Calculated properties

r²SCAN+U+rVV10 predicts that the (001) surface of Tl2La2Ti3O10 (space group I4/mmm) has a surface formation energy of 0.25 J m⁻².

r²SCAN+rVV10 predicts that CdIn2SnN4 (space group Pmn21) has an enthalpy of formation of -0.05 eV per atom.

HSEsol gives Ag8HgIn8GeTe7S7 (space group P1) a calculated energy gap of 1.08 eV.

r²SCAN gives TaPt2 (space group No. 62) a mass per unit volume of 19.84 g cm⁻³, a formation energy ΔE_cp relative to the most competing phases of 145 meV per atom, an E_coh per atom of 7.11 eV per atom and a total density of states (TDOS) at E_F of 0.63 per eV per atom.